## a-SiO2 (4.1 OH/nm²), tetrakis(tert-butoxo)hafnium adsorbed on a full inhibitor layer of acetic acid (bound by AcOH + OH* → C2H3O2* + H2O; 3.4 per nm²), less one molecule per cell,, supercell area of 1.45 nm²
transition-state theory on rev-vdW-DF2//r²SCAN+rVV10 results
remark: not checked against measurements; one patch of a glass that a learned potential made; the slab has a lower form; with estimated vibrations
log10 of the first-order rate constant for molecular desorption in s⁻¹ at 150 °C: 12.6